* B2 MgAu in Pm-3m, averaged over orientations, single crystal with fully diffuse surfaces: r²SCAN+SOC + a Boltzmann size-effect model (remark: not checked against measurements; its bulk resistivity comes from a calculation that missed its lab check) square-wire resistivity at 295 K and 5 nm linewidth 25.1 μΩ-cm, square-wire resistivity at 295 K and 10 nm linewidth 16.0 μΩ-cm, square-wire resistivity at 295 K and 20 nm linewidth 11.3 μΩ-cm, square-wire resistivity at 295 K and 50 nm linewidth 8.65 μΩ-cm
* beta1-NiZn in P4/mmm, (100) top surface, current along [010], single crystal with fully diffuse surfaces: r²SCAN + a Boltzmann size-effect model (remark: not checked against measurements; its bulk resistivity comes from a calculation that missed its lab check) square-wire resistivity at 295 K and 5 nm linewidth 43.7 μΩ-cm, square-wire resistivity at 295 K and 10 nm linewidth 24.4 μΩ-cm, square-wire resistivity at 295 K and 20 nm linewidth 14.5 μΩ-cm
* TiPt8 in I4/mmm, averaged over orientations, single crystal with fully diffuse surfaces: r²SCAN+SOC + a Boltzmann size-effect model (remark: not checked against measurements; its bulk resistivity comes from a calculation that missed its lab check) square-wire resistivity at 295 K and 5 nm linewidth 36.9 μΩ-cm, square-wire resistivity at 295 K and 10 nm linewidth 27.5 μΩ-cm, square-wire resistivity at 295 K and 20 nm linewidth 22.8 μΩ-cm, square-wire resistivity at 295 K and 50 nm linewidth 20.2 μΩ-cm
* L10 PtCd, averaged over orientations, single crystal with fully diffuse surfaces: PBEsol + a Boltzmann size-effect model (remark: not checked against measurements; its bulk resistivity comes from a calculation that missed its lab check) square-wire resistivity at 295 K and 5 nm linewidth 25.0 μΩ-cm, square-wire resistivity at 295 K and 10 nm linewidth 14.5 μΩ-cm, square-wire resistivity at 295 K and 20 nm linewidth 9.10 μΩ-cm, square-wire resistivity at 295 K and 50 nm linewidth 5.77 μΩ-cm
* Au in Fm-3m, averaged over orientations, single crystal with fully diffuse surfaces: RPBE + a Boltzmann size-effect model (remark: not checked against measurements) square-wire resistivity at 295 K and 5 nm linewidth 20.4 μΩ-cm, square-wire resistivity at 295 K and 10 nm linewidth 11.9 μΩ-cm, square-wire resistivity at 295 K and 20 nm linewidth 7.53 μΩ-cm, square-wire resistivity at 295 K and 50 nm linewidth 4.89 μΩ-cm
* θ-CuGa2 in P4/mmm, (100) top surface, current in that plane and perpendicular to [010], single crystal with fully diffuse surfaces: r²SCAN + a Boltzmann size-effect model (remark: not checked against measurements; its bulk resistivity comes from a calculation that missed its lab check) square-wire resistivity at 295 K and 5 nm linewidth 33.1 μΩ-cm, square-wire resistivity at 295 K and 10 nm linewidth 21.5 μΩ-cm, square-wire resistivity at 295 K and 20 nm linewidth 15.4 μΩ-cm
* 9R Li, averaged over orientations, single crystal with fully diffuse surfaces: PBEsol + a Boltzmann size-effect model (remark: not checked against measurements) square-wire resistivity at 295 K and 5 nm linewidth 29.0 μΩ-cm, square-wire resistivity at 295 K and 10 nm linewidth 19.4 μΩ-cm, square-wire resistivity at 295 K and 20 nm linewidth 14.5 μΩ-cm, square-wire resistivity at 295 K and 50 nm linewidth 11.7 μΩ-cm
* hexagonal Laves phase LuOs2, (0001) top surface, current in that plane and perpendicular to [11-20], single crystal with fully diffuse surfaces: r²SCAN + a Boltzmann size-effect model (remark: not checked against measurements; its bulk resistivity comes from a calculation that missed its lab check; the mean free path is too short for Boltzmann transport to be reliable) square-wire resistivity at 295 K and 5 nm linewidth 147 μΩ-cm, square-wire resistivity at 295 K and 10 nm linewidth 131 μΩ-cm, square-wire resistivity at 295 K and 20 nm linewidth 124 μΩ-cm
* half-Heusler MgNiSb in F-43m, (110) top surface, current along [1-10], single crystal with fully diffuse surfaces: r²SCAN + a Boltzmann size-effect model (remark: not checked against measurements; its bulk resistivity comes from a calculation that missed its lab check) square-wire resistivity at 295 K and 5 nm linewidth 31.4 μΩ-cm, square-wire resistivity at 295 K and 10 nm linewidth 19.6 μΩ-cm, square-wire resistivity at 295 K and 20 nm linewidth 13.7 μΩ-cm
* NiAs-type NiBi, averaged over orientations, single crystal with fully diffuse surfaces: PBEsol + a Boltzmann size-effect model (remark: not checked against measurements; its bulk resistivity comes from a calculation that missed its lab check) square-wire resistivity at 295 K and 5 nm linewidth 27.7 μΩ-cm, square-wire resistivity at 295 K and 10 nm linewidth 18.6 μΩ-cm, square-wire resistivity at 295 K and 20 nm linewidth 13.9 μΩ-cm, square-wire resistivity at 295 K and 50 nm linewidth 11.2 μΩ-cm
* B2 ScRu, (001) top surface, current along [100], single crystal with fully diffuse surfaces: r²SCAN + a Boltzmann size-effect model (remark: not checked against measurements; its bulk resistivity comes from a calculation that missed its lab check) square-wire resistivity at 295 K and 5 nm linewidth 14.5 μΩ-cm, square-wire resistivity at 295 K and 10 nm linewidth 10.6 μΩ-cm, square-wire resistivity at 295 K and 20 nm linewidth 8.58 μΩ-cm
* L12 TiIr3 in Pm-3m, (001) top surface, current along [100], single crystal with fully diffuse surfaces: r²SCAN + a Boltzmann size-effect model (remark: not checked against measurements; its bulk resistivity comes from a calculation that missed its lab check) square-wire resistivity at 295 K and 5 nm linewidth 30.8 μΩ-cm, square-wire resistivity at 295 K and 10 nm linewidth 21.7 μΩ-cm, square-wire resistivity at 295 K and 20 nm linewidth 17.1 μΩ-cm
* η2-CuAl, (001) top surface, current along [010], single crystal with fully diffuse surfaces: r²SCAN + a Boltzmann size-effect model (remark: not checked against measurements; its bulk resistivity comes from a calculation that missed its lab check) square-wire resistivity at 295 K and 5 nm linewidth 25.4 μΩ-cm, square-wire resistivity at 295 K and 10 nm linewidth 14.6 μΩ-cm, square-wire resistivity at 295 K and 20 nm linewidth 9.16 μΩ-cm
* CaNiN in P4_2/mmc, averaged over orientations, single crystal with fully diffuse surfaces: RPBE + a Boltzmann size-effect model (remark: not checked against measurements; its bulk resistivity comes from a calculation that missed its lab check) square-wire resistivity at 295 K and 5 nm linewidth 458 μΩ-cm, square-wire resistivity at 295 K and 10 nm linewidth 249 μΩ-cm, square-wire resistivity at 295 K and 20 nm linewidth 144 μΩ-cm, square-wire resistivity at 295 K and 50 nm linewidth 80.8 μΩ-cm
* CsCl-type LuPd in Pm-3m, averaged over orientations, single crystal with fully diffuse surfaces: RPBE + a Boltzmann size-effect model (remark: not checked against measurements; its bulk resistivity comes from a calculation that missed its lab check) square-wire resistivity at 295 K and 5 nm linewidth 25.9 μΩ-cm, square-wire resistivity at 295 K and 10 nm linewidth 16.6 μΩ-cm, square-wire resistivity at 295 K and 20 nm linewidth 12.0 μΩ-cm, square-wire resistivity at 295 K and 50 nm linewidth 9.34 μΩ-cm
* CaAg in Cmcm, (111) top surface, current along [1-10], single crystal with fully diffuse surfaces: r²SCAN + a Boltzmann size-effect model (remark: not checked against measurements; its bulk resistivity comes from a calculation that missed its lab check) square-wire resistivity at 295 K and 5 nm linewidth 50.9 μΩ-cm, square-wire resistivity at 295 K and 10 nm linewidth 32.7 μΩ-cm, square-wire resistivity at 295 K and 20 nm linewidth 23.0 μΩ-cm
* β-LiPb in Pm-3m, (110) top surface, current along [001], single crystal with fully diffuse surfaces: PBEsol + a Boltzmann size-effect model (remark: not checked against measurements; its bulk resistivity comes from a calculation that missed its lab check; the phonons aren't converged; the lattice has imaginary phonons at 295 K in one or more functionals) square-wire resistivity at 295 K and 5 nm linewidth 20.5 μΩ-cm, square-wire resistivity at 295 K and 10 nm linewidth 16.4 μΩ-cm, square-wire resistivity at 295 K and 20 nm linewidth 14.5 μΩ-cm
* L1₁-ordered PtCu, (10-11) top surface, current along [-12-10], single crystal with fully diffuse surfaces: r²SCAN + a Boltzmann size-effect model (remark: not checked against measurements; its bulk resistivity comes from a calculation that missed its lab check) square-wire resistivity at 295 K and 5 nm linewidth 9.96 μΩ-cm, square-wire resistivity at 295 K and 10 nm linewidth 6.87 μΩ-cm, square-wire resistivity at 295 K and 20 nm linewidth 5.11 μΩ-cm
* YRu2Si2 in I4/mmm, (110) top surface, current along [1-11], single crystal with fully diffuse surfaces: r²SCAN + a Boltzmann size-effect model (remark: not checked against measurements; its bulk resistivity comes from a calculation that missed its lab check) square-wire resistivity at 295 K and 5 nm linewidth 34.0 μΩ-cm, square-wire resistivity at 295 K and 10 nm linewidth 23.2 μΩ-cm, square-wire resistivity at 295 K and 20 nm linewidth 17.9 μΩ-cm
* ScCu2Si2 in I4/mmm, (101) top surface, current in that plane and perpendicular to [010], single crystal with fully diffuse surfaces: r²SCAN + a Boltzmann size-effect model (remark: not checked against measurements; its bulk resistivity comes from a calculation that missed its lab check) square-wire resistivity at 295 K and 5 nm linewidth 45.7 μΩ-cm, square-wire resistivity at 295 K and 10 nm linewidth 28.2 μΩ-cm, square-wire resistivity at 295 K and 20 nm linewidth 19.2 μΩ-cm
* Ti3SiC2 MAX phase, (11-20) top surface, current in that plane and perpendicular to [1-100], single crystal with fully diffuse surfaces: r²SCAN + a Boltzmann size-effect model (remark: not checked against measurements; its bulk resistivity comes from a calculation that missed its lab check) square-wire resistivity at 295 K and 5 nm linewidth 42.6 μΩ-cm, square-wire resistivity at 295 K and 10 nm linewidth 33.9 μΩ-cm, square-wire resistivity at 295 K and 20 nm linewidth 28.9 μΩ-cm
* RuSb in Pnma, (010) top surface, current in that plane and perpendicular to [100], single crystal with fully diffuse surfaces: r²SCAN + a Boltzmann size-effect model (remark: not checked against measurements; its bulk resistivity comes from a calculation that missed its lab check) square-wire resistivity at 295 K and 5 nm linewidth 102 μΩ-cm, square-wire resistivity at 295 K and 10 nm linewidth 85.9 μΩ-cm, square-wire resistivity at 295 K and 20 nm linewidth 78.5 μΩ-cm
* δ-Ni3Sb, averaged over orientations, single crystal with fully diffuse surfaces, with the a axis shorter than b: r²SCAN+SOC + a Boltzmann size-effect model (remark: not checked against measurements; its bulk resistivity comes from a calculation that missed its lab check) square-wire resistivity at 295 K and 5 nm linewidth 30.7 μΩ-cm, square-wire resistivity at 295 K and 10 nm linewidth 21.2 μΩ-cm, square-wire resistivity at 295 K and 20 nm linewidth 16.5 μΩ-cm, square-wire resistivity at 295 K and 50 nm linewidth 13.9 μΩ-cm
* LuNi2Si2 in I4/mmm, (001) top surface, current in that plane and perpendicular to [100], single crystal with fully diffuse surfaces: r²SCAN + a Boltzmann size-effect model (remark: not checked against measurements; its bulk resistivity comes from a calculation that missed its lab check) square-wire resistivity at 295 K and 5 nm linewidth 47.2 μΩ-cm, square-wire resistivity at 295 K and 10 nm linewidth 33.6 μΩ-cm, square-wire resistivity at 295 K and 20 nm linewidth 26.8 μΩ-cm
* W2CoB2 in Immm, (110) top surface, current in that plane and perpendicular to [1-11], single crystal with fully diffuse surfaces: r²SCAN + a Boltzmann size-effect model (remark: not checked against measurements; its bulk resistivity comes from a calculation that missed its lab check) square-wire resistivity at 295 K and 5 nm linewidth 40.8 μΩ-cm, square-wire resistivity at 295 K and 10 nm linewidth 29.4 μΩ-cm, square-wire resistivity at 295 K and 20 nm linewidth 23.8 μΩ-cm
* CrB-type VB, (001) top surface, current along [100], single crystal with fully diffuse surfaces: r²SCAN + a Boltzmann size-effect model (remark: not checked against measurements; its bulk resistivity comes from a calculation that missed its lab check) square-wire resistivity at 295 K and 5 nm linewidth 55.2 μΩ-cm, square-wire resistivity at 295 K and 10 nm linewidth 34.2 μΩ-cm, square-wire resistivity at 295 K and 20 nm linewidth 23.5 μΩ-cm
* Ca2Pd3Ge in R-3m, (10-11) top surface, current along [01-1-1], single crystal with fully diffuse surfaces: r²SCAN + a Boltzmann size-effect model (remark: not checked against measurements; its bulk resistivity comes from a calculation that missed its lab check) square-wire resistivity at 295 K and 5 nm linewidth 43.8 μΩ-cm, square-wire resistivity at 295 K and 10 nm linewidth 28.2 μΩ-cm, square-wire resistivity at 295 K and 20 nm linewidth 20.2 μΩ-cm
* CrB-type YSi in Cmcm, (110) top surface, current along [001], single crystal with fully diffuse surfaces: r²SCAN + a Boltzmann size-effect model (remark: not checked against measurements; its bulk resistivity comes from a calculation that missed its lab check) square-wire resistivity at 295 K and 5 nm linewidth 20.3 μΩ-cm, square-wire resistivity at 295 K and 10 nm linewidth 16.1 μΩ-cm, square-wire resistivity at 295 K and 20 nm linewidth 13.8 μΩ-cm
* PdCd in P4/mmm, (111) top surface, current along [1-10], single crystal with fully diffuse surfaces: r²SCAN + a Boltzmann size-effect model (remark: not checked against measurements; its bulk resistivity comes from a calculation that missed its lab check) square-wire resistivity at 295 K and 5 nm linewidth 37.0 μΩ-cm, square-wire resistivity at 295 K and 10 nm linewidth 20.7 μΩ-cm, square-wire resistivity at 295 K and 20 nm linewidth 12.4 μΩ-cm
* δ-AuSn in P63/mmc, (0001) top surface, current in that plane and perpendicular to [11-20], single crystal with fully diffuse surfaces: r²SCAN + a Boltzmann size-effect model (remark: not checked against measurements; its bulk resistivity comes from a calculation that missed its lab check) square-wire resistivity at 295 K and 5 nm linewidth 33.7 μΩ-cm, square-wire resistivity at 295 K and 10 nm linewidth 22.1 μΩ-cm, square-wire resistivity at 295 K and 20 nm linewidth 16.3 μΩ-cm
* Al6Re in Cmcm, (100) top surface, current along [010], single crystal with fully diffuse surfaces: r²SCAN + a Boltzmann size-effect model (remark: not checked against measurements; its bulk resistivity comes from a calculation that missed its lab check) square-wire resistivity at 295 K and 5 nm linewidth 90.1 μΩ-cm, square-wire resistivity at 295 K and 10 nm linewidth 64.3 μΩ-cm, square-wire resistivity at 295 K and 20 nm linewidth 51.5 μΩ-cm
* CaPt5 in P6/mmm, (10-10) top surface, current in that plane and perpendicular to [0001], single crystal with fully diffuse surfaces: r²SCAN + a Boltzmann size-effect model (remark: not checked against measurements; its bulk resistivity comes from a calculation that missed its lab check) square-wire resistivity at 295 K and 5 nm linewidth 43.4 μΩ-cm, square-wire resistivity at 295 K and 10 nm linewidth 32.0 μΩ-cm, square-wire resistivity at 295 K and 20 nm linewidth 26.1 μΩ-cm